First-principles data

Formula, Space group, Case, Theory, Result
CuPt8, I4/mmm, -, r²SCAN+D3(BJ)-ATM+SOC, formation energy -0.04 eV per atom
CaGa4P4S, R3m, -, r²SCAN+D3(BJ)-ATM, hole eff. mass (directional harmonic avg.) 0.281 m_e
HgMg2O5Zn2, R3m, P = 3 GPa, DFT-PBEsol, volume 12.4 A^3/atom
AlAs2B, P-4m2, -1.5% biaxial strain parallel to (001), DFT-PBEsol, softest optical mode frequency at q = 0 (negative if unstable) 67.01 cm^-1
CaMg2S3, Immm, -, DFT-r2SCAN, hole eff. mass (directional harmonic avg.) 0.568 m_e
MgSe2Te2Zn3, P3m1, -2.4% biaxial strain parallel to (0001), GW (G0W0@r²SCAN), calculated lowest direct band-gap energy E_dir 1.977 eV
AgNbO3, P4mm, -, SCAN, median photon energy of the optical transitions 5.771 eV
GeLi2RaSe4, I-42m, -1.6% biaxial strain parallel to (001), DFT-r2SCAN, E_strain 2.831 meV per atom; mean in-plane stress (negative in compression) -1.057 GPa